Calculated properties

R-Nb2O5 in C2/m by r2SCAN => energy above hull 8 meV/atom, cohesive energy 6.75 eV/atom, density 4.50 g/cm³ [experiment: Nb2O5 (phase not stated): cohesive energy 6.79 eV per atom, density 4.47 g/cm³ (given as specific gravity)]
Ba3SiO5 in P-43m by r2SCAN => energy above hull 89 meV/atom, cohesive energy 5.84 eV/atom, density 5.22 g/cm³
WMg$_{2}$O$_{5}$ in Cmcm by r2SCAN => energy above hull 74 meV/atom, cohesive energy 5.86 eV/atom, density 5.42 g/cm³, formation energy with spin-orbit coupling -2.654 eV/atom [experiment: WMg2O5 (monoclinic): density 5.6 g/cm³]
Ga$_{5}$P$_{3}$Se$_{2}$S in Pmm2 by r2SCAN => energy above hull 5 meV/atom, cohesive energy 3.56 eV/atom, density 4.34 g/cm³
FeMg$_{2}$SbO$_{6}$ in R3 by r2SCAN+U => energy above hull 16 meV/atom, density 5.06 g/cm³, formation energy with spin-orbit coupling -2.259 eV/atom
BaZnSi3O8 in P-1 by r2SCAN => energy above hull 0.0 meV/atom, cohesive energy 6.01 eV/atom, density 3.64 g/cm³
KMgCl3 in P4/mbm by r2SCAN => energy above hull 13 meV/atom, cohesive energy 3.50 eV/atom, density 2.33 g/cm³ [experiment: KMgCl3 (phase not stated): density 2.2 g/cm³]
ordered Hg$_{0.5}$Zn$_{0.5}$S in P$\bar{4}$m2 by r2SCAN => energy above hull 34 meV/atom, cohesive energy 2.54 eV/atom, density 6.07 g/cm³, formation energy with spin-orbit coupling -0.586 eV/atom